DFT results

Rb2CaMgSb2 [P-4m2]
functional: r²SCAN
cell length a: 5.125 Å
lattice constant c: 8.577 Å
ρ: 3.530 g/cm^3
mean nearest-neighbour (NN) spacing: 3.319 Å